Simulation summary

With r2SCAN+rVV10, we obtain for a bilayer of GaSe-type In2SSe (S-In-In-Se from the bottom) in AbbA CbbC stacking (stacking written from the bottom layer up, anion sites capitalized) a vdW gap d_vdW (atomic plane to atomic plane) of 3.052 angstrom, an interlayer shear frequency ωS in the rigid-layer model of 13.8 cm-1 and an interlayer breathing mode frequency in the rigid-layer approximation of 23.2 cm-1. Calculations on Sc_Al in the topmost plane of θ-CuAl2(001) (Al termination) with BEEF-vdW on rescaled rev-vdW-DF2 geometries (remark: the same calculation in rev-vdW-DF2 missed its lab check on pure metals; run without spin, though it may be magnetic) yield an energy to replace one aluminum atom with scandium using the elemental solids as reservoirs of -0.74 eV and an energy of segregation from the corresponding site 4.7 Å deep to this site (negative if favorable) of 0.05 eV. Calculations on a nitrogen-on-oxygen antisite defect adjacent to boron substituting for silicon in sinoite (disilicon dinitride oxide) (charge 0, spin 1, about C1 symmetry, nucleus: N with 1 B at 1.59 Å and 1 Si at 1.80 Å, part of the defect and with the most spin) with DD-PBE0 on HSE06 geometries yield an isotropic ¹⁴N hfcc of 26.8 MHz, a ¹⁴N anisotropic hyperfine constant b (A∥ = a + 2b) of -20.8 MHz, a quadrupolar coupling constant CQ for nitrogen-14 of -3.79 MHz and a N↑ − N↓ in the atom's Voronoi cell of 1.652 electrons. With r2SCAN+rVV10, we obtain for the band of the antisymmetric Mo-C stretch of C bonded to three Mo, O and W (the 2nd highest in wavenumber of 3 such; one mode per cell) at the reacting site after the step W(CO)6 → W(CO)5* + CO* on bare Mo(110) (1.1 nm² cell) (remark: such values missed their lab check in r2SCAN+rVV10; the product may have lower forms) a vibrational frequency in the harmonic approximation of 383 cm-1.